B2GP-PLYP-D3(BJ)//ωB97X-D3(BJ) gives the gas-phase electron-impact dissociative ionization GeH(NH₂)₃ + e⁻ → H⁺ + Ge(NH₂)₃ + 2e⁻ (remark: not checked against measurements) a thermochemical threshold at 0 K of 16.96 eV. ωB97M-V//ωB97X-D3(BJ) predicts that the gas-phase dissociative ionization e⁻ + RuF3 → RuF2⁺ + F + 2 e⁻ (remark: not checked against measurements) has a thermochemical threshold at 0 K of 13.48 eV.